crystal & symmetry & method & ΔH$_{f}$ [eV atom⁻¹] & lab value \\
\hline
CrCl$_{2}$ & Pnnm & BEEF-vdW & -1.2 & formation enthalpy -1.37 eV/atom (orthorhombic, 298 K) \\
OsGe$_{2}$ & C2/m & B3LYP & 0.0 & - \\